First-principles data

At the DFT (r2SCAN) level, β-Ga2O3:Ta (C2/m) with [Ta] = 1.6×10²¹ cm⁻³ (4.17% of the Ga sites) (neutral dopants periodically arranged on C_s sites with 6-fold oxygen coordination, undoped lattice constants from r2SCAN, SOC omitted) (remark: not checked against measurements) shows a mean position of the minority-spin Ta d resonance in the conduction band with respect to the valence band top of 5.24 eV, a minimum energy of the minority-spin Ta d band within the conduction band, measured from the valence-band edge of 4.95 eV, a top of the minority-spin Ta d-derived conduction-band states, measured from the valence band maximum of 5.57 eV, a degree of filling of the minority-spin tantalum d impurity level lying in the conduction band of 0.0 % and a Ta-projected weight of the minority-spin Ta d level within the conduction band of 65 %.